DFT results

Within r2SCAN, for the best-conducting or the mean polarisation, Sr3FeWMoO9 (P4mm) (wavelength: 555, thickness: 200) (remark: above a zero of ε1 at 0.77 eV that is too damped to count) is found to have a lowest plasmon energy for the electric field along the most conductive direction or averaged over directions of 1.59 eV.